First-principles data

HSE06+D3 predicts that an ultrathin sheet of HfSn2S3Se3 [R3, No. 146] (number of layers: 3) has a mean distance to the closest neighbouring atom of 2.576 Å, a z_max − z_min of the atomic positions of 15.62 Å and an avg. interlayer spacing of 6.316 Å.